Simulation summary

Formula	System	Functional	Remark	Isotropic ¹⁰⁵Pd hyperfine coupling a [MHz]	Axial ¹⁰⁵Pd hyperfine coupling b (A∥ = a + 2b) [MHz]
wurtzite zinc oxide	palladium-for-zinc substitution, charge -1, spin 1/2, about Cs symmetry, nucleus: Pd with 3 O at 2.10 to 2.31 Å, part of the defect and with the most spin	DD-PBE0 on HSE06 geometries	transition-metal guests' couplings missed their lab check; the orbital term is left out, and may be large	-31.0	37.5